DFT results

Compound & Space group & Functional & Result \\
\hline
Li3PH5B & P1 & G0W0 with spin-orbit coupling & computed VBM–CBM gap 3.98 eV \\
TaReS & P4/nmm & DFT (r2SCAN) & volume per atom 17.5 A^3/atom \\
PtRhRe & Pnma & DFT (LDA) & ΔH_f -0.20 eV per atom \\
PdGaSi & F-43m & DFT (LDA) & net magnetization 0.00 Bohr magnetons per atom \\
ordered Ag3Cd0.5Zn0.5 & Fm-3m & PBEsol, fully quasi-harmonic & direction-averaged CLTE (PBEsol, full QHA, T = 300 K) 22.6 10⁻⁶/K \\
InOBr & Pmmn & the Bethe-Salpeter equation (on r²SCAN's bands) & E_b^BSE (lowest singlet exciton) 0.318 eV; splitting between the lowest singlet and the lowest bright exciton 36 meV; energy of the first non-dark singlet exciton relative to the lowest singlet 0.000 meV \\
NbTiLaO6 & Pna21 & DFT (r2SCAN) & volume per atom 12.6 A^3/atom \\
Ca3H4(CN2) & R-3m & DFT (r2SCAN) & ε_elec from r2SCAN 3.45 \\